Computed values

[PBEsol] Y3Os2Au (space group P4/mmm, #123): softest optical mode frequency at q = 0 (negative if unstable) = 60.56 cm⁻¹
[r2SCAN] Pt2Si (space group I4/mmm): length of lattice vector a = 3.945 angstrom, lattice constant c = 5.966 angstrom, D_calc = 14.96 g/cm3, average distance from each atom to its closest neighbor = 2.473 angstrom [expt.: a = 3.933, c = 5.91 Å (α, ZrH2 type, at 34 at.% Si), density 15.196 g/cm³ (α, ZrH2 type, at 34 at.% Si, X-ray density)]
[r2SCAN+D3(BJ)] HfZr2S3Se3 (space group Cm, #8), (001)-plane biaxial strain: -0.8%: length of lattice vector a = 19.13 angstrom, unit cell dimension b = 3.686 angstrom, lattice constant c = 6.039 angstrom, D_calc = 5.414 g/cm3, average distance from each atom to its closest neighbor = 2.582 angstrom, minimum distance from Zr to its nearest neighbors = 2.553 angstrom
[Stillinger-Weber (force field)] CdHg2S2Se (space group R3m, #160): mean atomic volume = 25.9 Å3/atom